Calculated properties

Task: estimate the r2SCAN result for SrZrO3 in P21/m.
Answer: average high-frequency dielectric constant 3.092 and n_avg (long-wavelength limit, mean over directions) 1.758

Task: estimate the HSE06 result for ScSb in P6₃/mmc (at 1 GPa).
Answer: computed E_g 0.00 eV

Q: What does PBEsol give for Al₆CuBa in P4/mmm?
A: The lowest ω_opt(Γ) (< 0 if imaginary) is 85.72 cm-1, the phonon-induced electrical resistivity parallel to the basal plane at 300 K is 12.25 μΩ-cm, the ρ_ph(300 K) along c is 33.03 μΩ-cm, the EPC constant λ is 0.288 and the mean free path l_e of conduction electrons at 300 K is 13.18 nm.

Task: estimate the PBEsol result for Rb₃Br₂Cl in Cmcm.
Answer: heat of formation -1.88 eV per atom